Simulation summary

* Ru₄CuAl₅ in P4/mmm, (110) facet, film 8.5 angstroms in thickness: BEEF-vdW (remark: doubtful: it includes the strain energy of another functional's geometry) surface energy per unit area 2.09 J/m2
* Ti₄P₃ in I4̄3d, Se_P defect, 1/12 substitution: r²SCAN DOS near EF (about ±0.4 eV) 0.692 states/eV per atom
* InSiTe₃ in P3̄1m, atomically thin sheet, 2-layer stack: rev-vdW-DF2 calculated bandgap 0.55 eV
* silver selenide in Pnma, (100) facet, film 10.5 angstroms in thickness: r²SCAN (remark: doubtful: the cells may differ in a second way, such as a distortion that only some of them made, so their differences needn't come from the stated change) ionization potential (IP) 5.62 eV
* Mo₂STe₃ in P6̄m2, W_Mo defect (site 1 of 3), 1/12 substitution: HSE calculated E_LUMO − E_HOMO 0.030 eV
* Ga4SeS3 in P-6m2: HSE06+D3(BJ) calculated largest energy gap near the Fermi level 2.155 eV, calculated E_LUMO − E_HOMO 2.155 eV
* Sr4Bi2Sb in I-42d, neutral Sr interstitial, 28-atom cell, from the pure elements: TM (remark: doubtful: it includes the strain energy of another functional's geometry) formation enthalpy 0.30 eV
* LaY3Bi2AsTe in C2/m: MACE-MPA-0 (machine-learned potential) enthalpy of formation -1.20 eV/atom